1. DyCoPt [P6$_{3}$/mmc]: PBE V/N 18.9 Å³/atom
2. ordered Ga$_{2}$S$_{1.5}$Te$_{1.5}$ [C2/m], on the lattice of Sb4S3Te3: r2SCAN computed electronic band gap 0.00 eV